| compound | system | theory | remark | areal density of O(film)–Si(electrode) contacts [per nm²] | minimum d(O–Si) across the interface (film O, electrode Si) [Å] | average O(film)–Si(electrode) contact distance [Å] | areal density of Zr(film)–Si(electrode) contacts [per nm²] | minimum d(Zr–Si) across the interface (film Zr, electrode Si) [Å] | average Zr(film)–Si(electrode) contact distance [Å] |
|---|---|---|---|---|---|---|---|---|---|
| shorted Hf0.5Zr0.5O2-based FeCAP (Pca21 phase, (001) orientation) with CoSi2(001) electrodes terminated by silicon | 8 cation planes thick, ordered alloy, fluorite-type CoSi2 strained to fit the film, abrupt single-domain model, polarization counted from cubic fluorite, with 1/2 O added and 1/2 H added for each outermost cation at its top interface, polarized away from the top interface, at the interface that the polarization points toward | r2SCAN+rVV10 | not checked against measurements; the electrode is strained by up to 5.1%; an electrode reconstructed | 7.6 | 1.72 | 1.72 | 15.1 | 2.85 | 2.95 |